compound & symmetry & case & functional & Néel temperature by the fit to orders in HSE06 [K] \\
\hline
aluminum vanadium oxide AlV2O4 & I41/amd, no. 141 & transition: Néel & HSE06 fit to orders, Monte Carlo & 315 \\